Simulation summary

B3LYP-D4/C-PCM with no outer waters predicts that the aqueous [Co(C$_2$O$_4$)(OH)(H$_2$O)$_3$]⁻ ion (octahedral, quartet, ligand bound by 2 carboxyl O; ligand, in any protonation state: oxalate) has a shortest bond length from Co to the ligand's carboxyl O of 2.103 Å, a longest bond length from Co to the ligand's carboxyl O of 2.121 Å, a bond length from Co to hydroxide of 1.955 Å, a shortest bond length from Co to water of 2.202 Å and a longest bond length from Co to water of 2.227 Å.